First-principles data

We ran HSE06 on H interstitial near the interface of SiO$_2$ on both c-plane faces of 4H-SiC (model no. 3) (1.7 Å into the 4H-SiC from interface 1, the Si face, (0001), of 4H-SiC against SiO2, bonded to 1 C at charge +1, bonded to 3 Si at charge -1) (remark: one site in one model) and found that its net spin polarization N↑ − N↓ in charge state 0 is 1 μB, its nearest-neighbour distance of the H atom (H–C), q = 0 is 1.180 Å, its intrinsic atomic orbital (IAO) partial charge of H in charge state 0 is 0.11 e and its maximum Hirshfeld spin moment on a single atom (Si), charge state 0 is 0.33 μB.